formula & symmetry & system & functional & remark & result \\
\hline
BeAgVO$_4$ & I-4 & - & LDA & without LO-TO splitting & highest zone-center phonon 890 cm⁻¹ \\
Ba$_2$Sr$_4$Se$_3$Te$_3$ & C2/m & - & HSE06 & - & calculated band gap 2.5 eV \\
Mn$_3$HgSe$_2$Te$_2$ & P3m1 & - & MS2 & not the ground state & largest spin moment on one atom 4.456 μB \\
Mg3Ga2O6 & R3m & - & PET-MAD-S 1.6 (machine-learned potential) & - & elastic constant C44 53.91 GPa; Poisson's ratio (Hill average) 0.353; longitudinal speed of sound in a polycrystal 7.303 km/s; transverse speed of sound in a polycrystal 3.480 km/s; elastic Debye temperature 523.0 K \\
Ta$_2$FeZn$_3$ & R-3m & - & LDA & not the ground state & magnetic moment 0.0 μB per atom \\
niobium gallium carbide MAX phase & - & - & WC & - & density of states within about 0.2 eV of the Fermi level 0.440 states/eV per atom \\
ZrNi$_2$Si$_2$ & I4/mmm & -2.25% equibiaxial strain in (110) & PBEsol & without LO-TO splitting & highest zone-center phonon 527 cm⁻¹ \\
Hg$_2$SnGeP$_4$ & I-4 & - & vdW-DF-C09 & - & lowest optical phonon at the zone centre (negative if imaginary) 38.85 cm⁻¹ \\
dipotassium diselenide & Cmce & - & r2SCAN & without LO-TO splitting & highest zone-center phonon 265 cm⁻¹ \\
ZrTiGe & I4/mmm & - & optB88-vdW & - & density of states within about 0.4 eV of the Fermi level 0.994 states/eV per atom \\
Cs$_3$RbAu$_2$P$_2$ & Pm & - & r2SCAN & without LO-TO splitting & highest zone-center phonon 295 cm⁻¹ \\
Cu$_2$GaScTe$_4$ & I-4 & - & LDA & - & formation energy -0.4 eV per atom \\
Mg$_4$Se$_3$Te & Cm & under uniaxial strain of -1% in the [010] direction & r2SCANh+SOC & - & calculated smallest direct gap 2.981 eV \\
InAl$_4$As$_4$Sb & R3m & - & PBEsol & - & hole mass (harmonic mean over directions) 0.219 m_e; shear modulus (Hill average) 33.81 GPa; Young's modulus (Hill average) 86.19 GPa; elastic constant C11 114.6 GPa; elastic constant C12 40.62 GPa \\
Ti$_4$ZnC$_2$P & P-6m2 & - & HSE06 & - & formation energy -0.9 eV per atom \\
MgIrRhAl & F-43m & - & HSE06 & - & calculated band gap 0.0 eV \\
A15 Mo$_3$Ir & - & - & PBEsol & - & formation energy -0.1 eV per atom \\
CsK3BeBi2 & R3m & - & r2SCAN & - & electron effective mass 0.24 electron masses \\
Mg$_2$Sc$_2$Si$_2$O & I4/mmm & - & PBEsol & - & density of states within about 0.2 eV of the Fermi level 0.185 states/eV per atom; shear modulus (Hill average) 50.84 GPa; Young's modulus (Hill average) 127.6 GPa; elastic constant C11 192.2 GPa; elastic constant C12 41.25 GPa; elastic constant C13 44.90 GPa \\
Na$_2$PdH$_6$ & Fm-3m & under uniaxial strain of +3% in the [001] direction & PET-MAD-S 1.6 (machine-learned potential) & - & energy relative to the unstrained cell 1.333 meV/atom; uniaxial stress, positive in tension 1.299 GPa \\
Sc$_4$Ga$_7$Si & Cm & - & PET-OMAD-S (machine-learned potential) & - & shear modulus (Hill average) 26.19 GPa; Young's modulus (Hill average) 70.53 GPa; highest zone-centre vibration of the computed cell 266.0 cm⁻¹; energy of mixing from ScSi2 and ScGa2 in the Cmcm structure 24.58 meV/atom; Poisson's ratio (Hill average) 0.346; longitudinal speed of sound in a polycrystal 4.510 km/s \\
TaCo$_2$Sb$_2$ & P-3m1 & - & PBEsol & - & density of states within about 0.2 eV of the Fermi level 0.700 states/eV per atom; elastic constant C11 203.0 GPa; elastic constant C12 72.20 GPa; elastic constant C13 16.23 GPa; elastic constant C33 36.17 GPa; elastic constant C44 -9.15 GPa \\
HfTi$_2$C$_3$ & P-3m1 & - & PBEsol & - & elastic constant C33 534.1 GPa; elastic constant C44 140.1 GPa; Poisson's ratio (Hill average) 0.329 \\
Hf2NbN & Cmmm & - & r2SCAN+SOC & - & formation energy -0.9 eV per atom \\